First-principles data

Task: estimate the DFT (PBEsol) result for a 6-atom Rh cluster on β-Si3N4(10-10) with 4.5 NH2 and 4.5 NH per nm² (lowest form found, unreacted with the surface) (remark: the same calculation in r2SCAN+rVV10 missed its lab check; may include a change of the surface itself; an atom lies within the surface).
Answer: energy per metal atom referenced to the bulk phase of the metal 2.21 eV, E_bind per atom, free-atom reference (positive = stable) 4.47 eV, splitting energy into 4-atom + 2-atom adsorbed clusters 3.32 eV and splitting energy into 3-atom + 3-atom adsorbed clusters 4.42 eV